Crystal, Functional, Remark, "ΔE_f [Ru(s), HF(g), PH3(g), H2(g) reference] [eV]"
adsorbed Ru(PF3) on Al/Ru-terminated RuAl(110), rev-vdW-DF2, this method missed its lab check, -1.34